{"compound": "clean p(2×2)-reconstructed Si0.5Ge0.5(100) surface with asymmetric dimers", "system": "F atom (bonded to Si of the surface; one of 2 alike) of reacted SF6 (split into F3S (on Ge), F (on Ge) and 2 × F (on Si)), surface coverage 0.82 nm⁻²", "method": "HSE06 ΔSCF on r2SCAN+rVV10 geometries", "remark": "its lab check passed, but had no case like this; one random arrangement of the alloy; other products may be lower", "F 1s core-level binding energy (CLBE, from the surface's pre-adsorption vacuum level, aligned to one measured peak) [eV]": 690.17}
{"compound": "C3H2O4²⁻ coordination to aqueous [Ce(C3H2O4)(H2O)8]⁺ forming [Ce(C3H2O4)2(H2O)4]⁻ with loss of 4 H2O", "system": "ligand, in any protonation state: malonate", "method": "ωB97M-V/SMD//B3LYP-D4 with no outer waters", "remark": "this method missed its lab check; the method's mean absolute error on like measurements is 9.3 log units", "log10 of the stability constant at 25 °C": 12.4, "standard Gibbs free energy of reaction at 25 °C [kJ/mol]": -70.6}